Simulation summary

When Sc₃Pd₂Ag₃ (P-62m) is calculated with r2SCAN (remark: metallic, and in good metals electrons carry most of the heat), the K/G is 2.75, the longitudinal sound velocity is 4.40 km/s, the transverse sound velocity is 2.18 km/s, the average speed of sound is 2.44 km/s, the ΘD is 274 K and the glass limit of κ_lat is 0.69 W/m-K.

We ran r2SCAN on YSc₄Ru₅ (P4/mmm) (remark: metallic, and in good metals electrons carry most of the heat) and found that its K/G is 2.66, its longitudinal sound velocity is 5.33 km/s, its transverse sound velocity is 2.66 km/s, its average speed of sound is 2.99 km/s, its ΘD is 347 K and its glass limit of κ_lat is 0.90 W/m-K.